* Cl2 Co2 O4 Sr3, film with its surfaces parallel to the (101) planes, approximately 8 Å thick, with Mn on the outermost Co sites: PBEsol average distance from each atom to its closest neighbor 2.257 Å, geometric thickness (center to center of the outermost atoms) 7.276 Å, shortest interatomic distance between a substituted site and the remainder of the film 1.944 Å
* orthorhombic titanium vanadium oxide TiVO4 (010) (Imm2), 3.8 Å thin film: HSE06 computed bandgap 2.01 eV
* rhombohedral Hf1 La1 O14 Y3 Zr3 (R-3m): PBEsol average electron effective mass 0.72 m0
* hexagonal francium nickel bromide FrNiBr3 (P63/mmc), neutral antisite Br on the Ni sublattice (Br(Ni)), 30-atom cell, μ_i = μ_i(pure element): PBEsol (remark: doubtful) formation enthalpy 2.95 eV
* monoclinic Ag2 Ge1 Hg1 S3 Te1 (Cm): r2SCAN a 8.347 Å, cell parameter along the b axis 8.044 Å, c 7.191 Å
* cubic intermetallic CoPt3 (Pm-3m): PBEsol+DMFT maximum long-time d-shell magnetic moment in the paramagnetic phase 1.682 μ_B, largest instantaneous d-shell magnetic moment 1.953 μ_B
* orthorhombic thallium tantalum selenide TlTaSe3 (001) (Pnma), 14.7 Å thin film: r2SCAN+D3(BJ)-ATM surface energy per unit area 0.25 J/m^2
* Y2RhAl4Ge2 (I4/mmm), (100) surface, 4.2 Å film: HSE06 (remark: doubtful: it includes the strain energy of another functional's geometry) surface energy per unit area 1.43 J/m^2
* hexagonal nickel hafnium germanide Ni6HfGe4 (P-6m2), neutral Ge vacancy (V(Ge)) (6-fold site), 33-atom cell, μ_i = μ_i(pure element): PBEsol formation enthalpy 2.27 eV
* trigonal intermetallic Sc6PtSn2 (P31m), Sb substitutional on Sn (Sb(Sn)), 1/12 substitution: SCAN+rVV10 (remark: doubtful: it includes the strain energy of another functional's geometry) ΔE_sub -0.44 eV
* tetragonal lanthanum nickel ruthenium germanide LaNiRuGe2 (100) (I-4m2), 10.2 Å thin film: r2SCAN+rVV10 WF 3.76 eV
* MgWRh6 (P4/mmm), V substituting for W, 1 in 4: SOGGA average DOS within approximately ±0.4 eV of the Fermi level 0.895 states/eV per atom
* Co5Ni2Ge4 (P3m1), Pt substituting for Co (next to 7 Co, 6 Ge and 1 Ni), 1 in 15: AM05 (remark: doubtful) total magnetization of the cell 9.034 μ_B
* rhombohedral gold tin antimonide Au2SnSb (11-20) (R3m), 8.3 Å thin film: MS-B86bl average DOS within approximately ±0.2 eV of the Fermi level 0.448 states/eV per atom
* rutile GeO2 (P42/mnm), Pb substituting for Ge, 1 in 8: r2SCAN a 4.495 Å, c 2.932 Å, mean distance between the dopant and its 6 nearest neighbours 2.088 Å, ΔV/V (per-atom volumes) 6.104 %
* orthorhombic calcium magnesium oxide Ca2MgO3 (001) (Immm), 9.8 Å thin film: HSE03 EA 1.07 eV